At the PET-OMat-S+D3(BJ) (machine-learned potential) level, Li$_{2}$HgSiS$_{2}$Se$_{2}$ (space group Fmm2) shows a frequency of the lowest Γ-point optical mode (negative values denote imaginary frequencies) of 36.51 cm-1. At the CHGNet 0.3.0 (machine-learned potential) level, Np (space group P4/nmm) (biaxial ε$_{∥}$ = +1%, (001) plane) (remark: doubtful: it relaxed to a cell whose proportions differ from the given one's by over 8%) shows a frequency of the lowest Γ-point optical mode (negative values denote imaginary frequencies) of 22.91 cm-1. According to optB88-vdW, ordered AlP$_{0.2}$As$_{0.8}$ (space group Imm2) has a frequency of the lowest Γ-point optical mode (negative values denote imaginary frequencies) of 79.03 cm-1. According to MACE-MPA-0 (machine-learned potential), MgAuSb (space group P6$_{3}$mc) has a frequency of the lowest Γ-point optical mode (negative values denote imaginary frequencies) of 27.46 cm-1. According to DFT (PBEsol), InGaCdO$_{4}$ (space group R3m) (using the InGaZnO$_{4}$ cell parameters) has a frequency of the lowest Γ-point optical mode (negative values denote imaginary frequencies) of 48.92 cm-1. At the SevenNet-0 (machine-learned potential) level, LaAg$_{2}$SbO$_{2}$Se$_{2}$ (space group P4mm) shows a frequency of the lowest Γ-point optical mode (negative values denote imaginary frequencies) of -64.69 cm-1. According to MEAM (force field), Co$_{3}$Ni$_{2}$ (space group P4/mmm) has a frequency of the lowest Γ-point optical mode (negative values denote imaginary frequencies) of 67.29 cm-1. According to PET-MAD-S 1.6 (machine-learned potential), ordered Ga$_{0.8}$Al$_{0.2}$P$_{0.6}$Sb$_{0.4}$ (space group Imm2) has a frequency of the lowest Γ-point optical mode (negative values denote imaginary frequencies) of 51.79 cm-1.